Computed values

Q: What does ωB97M-V//r2SCAN+rVV10 give for the reaction O-Sb(OEt)2* + Se(SiMe3)2 → O-Sb(OEt)(Se(SiMe3))* + SiMe3(OEt) (ligand swap with a co-reactant; following O-H* + Sb(OEt)3 → O-Sb(OEt)2* + EtOH; the grafted Sb is bonded to one O of the surface) on hydroxylated (101) surface of α-cristobalite SiO₂, 4.9 OH nm⁻², all single silanols (1.63 nm² simulation cell) (remark: not checked against measurements)?
A: The surface reaction barrier from the adsorbed reactant, E_act is 1.02 eV, the ΔETS with reactants at infinite separation as reference is 0.20 eV and the reverse activation energy from the adsorbed products is 0.79 eV.

Task: estimate the rev-vdW-DF2//r2SCAN+rVV10 result for the etch step (*Ge)(*GeH)2GeCl + HF(g) → (*Ge)(*GeH)GeClF + *GeH2 (HF breaking the Ge-Ge chain bond) on Ge(110), with one H on each top Ge atom (1.36 nm² cell) (remark: r2SCAN+rVV10 missed its lab check on barriers).
Answer: E(TS) − E(adsorbed reactants) 2.24 eV, saddle-point energy relative to the separated-reactant asymptote 1.93 eV and back-reaction barrier 0.95 eV

Q: What does RPBE//r2SCAN+rVV10 give for the etch step (*N)2(*NH)SiCl + HCl(g) + H2O(g) → (*N)2SiCl2···*NH2 + H2O(g) (HCl adding across the Si-N back bond (to *NH), with H2O as the proton's relay) on β-Si3N4(0001) with 6.0 Cl and 6.0 NH per nm² (1.50 nm² cell) (remark: r2SCAN+rVV10 missed its lab check on barriers; a higher saddle may lie on the way; a lower path may exist)?
A: The E(TS) − E(adsorbed reactants) is 3.03 eV, the saddle-point energy relative to the separated-reactant asymptote is 2.93 eV, the Ea,rev (from an intermediate) is 0.48 eV and the overall energy barrier (largest increase from any state to a subsequent one, including desorption) is 3.05 eV.

Task: estimate the HSE06-D3(BJ)//r2SCAN+rVV10 result for the reaction Si-H* + AlH3(NMe3) → Si-AlH2(NMe3)* + H2 (ligand exchange on a hydrogen-ended surface) on Si(100)-2×1 slab with the dangling bond of every dimer atom saturated by one H (computational cell spanning 1.18 nm^2) (remark: not checked against measurements).
Answer: E(TS) − E(adsorbed reactants) 1.19 eV, saddle-point energy relative to the reactant asymptote 0.65 eV and reverse activation energy relative to the adsorbed products 1.29 eV